Calculated properties

When F6 K1 Ni2 (C2/c) is calculated with r2SCAN, the calculated lowest unoccupied minus highest occupied band energy on the Brillouin-zone sampling grid (can exceed the band gap, 0 if smaller than 0.1 eV) is 0.00 eV. When Fe11 Mo1 Y1 (Imm2) is calculated with PBE, the calculated lowest unoccupied minus highest occupied band energy on the Brillouin-zone sampling grid (can exceed the band gap, 0 if smaller than 0.1 eV) is 0.00 eV. When Mn2 Nb1 O6 Y1 (P21/c) is calculated with PBE+U, the calculated lowest unoccupied minus highest occupied band energy on the Brillouin-zone sampling grid (can exceed the band gap, 0 if smaller than 0.1 eV) is 2.62 eV. When Al2 Cr2 O7 Rb2 (P-3m1) is calculated with r2SCAN, the calculated lowest unoccupied minus highest occupied band energy on the Brillouin-zone sampling grid (can exceed the band gap, 0 if smaller than 0.1 eV) is 1.54 eV. When Eu2 Rh5 Si4 (Fmmm) is calculated with PBE+U, the calculated lowest unoccupied minus highest occupied band energy on the Brillouin-zone sampling grid (can exceed the band gap, 0 if smaller than 0.1 eV) is 0.00 eV. When Ge2 K1 O9 V3 (P63/mmc) is calculated with PBE+U, the calculated lowest unoccupied minus highest occupied band energy on the Brillouin-zone sampling grid (can exceed the band gap, 0 if smaller than 0.1 eV) is 1.63 eV. We ran PBE+U on EuNi2Au4 (C2/c) and found that its calculated lowest unoccupied minus highest occupied band energy on the Brillouin-zone sampling grid (can exceed the band gap, 0 if smaller than 0.1 eV) is 0.00 eV. When Cd3 F10 Ni1 Rb2 (P-1) is calculated with r2SCAN, the calculated lowest unoccupied minus highest occupied band energy on the Brillouin-zone sampling grid (can exceed the band gap, 0 if smaller than 0.1 eV) is 1.91 eV.